- CaPtZn₂ (P4/mmm): hybrid DFT (HSE06) compression modulus 71 GPa
- ScInSe2 (P63/mmc): hybrid DFT (HSE06) compression modulus 44 GPa
- SnGeSeTe (R3m): PET-OMAD-S (machine-learned potential) compression modulus 39 GPa
- TiMo₂Al (Ama2): EAM (force field) compression modulus 167 GPa
- InGa₄BSb₆ (P3m1): PET-MAD-S 1.6+D3(BJ) (machine-learned potential) compression modulus 54 GPa
- LaBiAl₂O₆ (R3): DFT (LDA) compression modulus 180 GPa
- Cs4H3Br (Pmmm): DFT (PBEsol) compression modulus 11 GPa
- RuRhAl₂ (P4/mmm): DFT (r2SCAN) compression modulus 221 GPa
- Ca4BiSe2I (I4/mmm): DFT (PBEsol) compression modulus 40 GPa
- In₂Ga₂P₂SbAs (P2): MACE-MPA-0 (machine-learned potential) compression modulus 59 GPa
- Cs₂SrF₄ (I4/mmm): PET-MAD-S 1.6 (machine-learned potential) compression modulus 34 GPa
- Rb₂PdF₆ (P-3m1): hybrid DFT (HSE06) compression modulus 21 GPa
- SrBaAgBi (F-43m): DFT (LDA) compression modulus 38 GPa
- CaYAg₂Ge₂ (P-3m1): PET-OMat-S (machine-learned potential) compression modulus 59 GPa
- La₂GaNiB₂N₂ (P-4m2): hybrid DFT (HSE06) compression modulus 149 GPa
- KAuBr₂ (P6₃/mmc): HISS+SOC compression modulus 9 GPa
- Na₄LiI₅ (Immm): PET-OMat-S (machine-learned potential) compression modulus 16 GPa
- CsNbS₃ (Amm2): DFT (PBEsol) compression modulus 18 GPa
- ZrPtIn (P-62m): DFT (PBEsol) compression modulus 157 GPa
- ScPd (Pm-3m): DFT (PBEsol) compression modulus 125 GPa
- ScInAlN₃ (P3m1): PET-MAD-S 1.6 (machine-learned potential) compression modulus 217 GPa
- Al₂NP (P3m1): PET-OMat-S (machine-learned potential) compression modulus 113 GPa
- ZnAl₂HfN₄ (I-42m): DFT (PBEsol) compression modulus 178 GPa
- LaAgO (P4/nmm): SevenNet-0 (machine-learned potential) compression modulus 57 GPa
- SrMg₂InSn (I4mm): hybrid DFT (HSE06) compression modulus 41 GPa
- CaPd₅ (P6/mmm): PET-OMAD-S (machine-learned potential) compression modulus 135 GPa
- Ag₂HgSnS₂Se₂ (Fmm2): BEEF-vdW compression modulus 40 GPa
- Ag₃NO₃S (R3c): MACE-MPA-0 (machine-learned potential) compression modulus 27 GPa
- Ba2MgCdAu4Zn4 (C2/m): PET-OMat-S (machine-learned potential) compression modulus 54 GPa
- Ti₄RuCu₃ (P4mm): MACE-MPA-0 (machine-learned potential) compression modulus 144 GPa
- Ta₂Ti₃VC₃ (P3m1): PET-OMAD-S (machine-learned potential) compression modulus 172 GPa
- Cu₂CdSnS₂Se₂ (C2): PET-OMat-S (machine-learned potential) compression modulus 57 GPa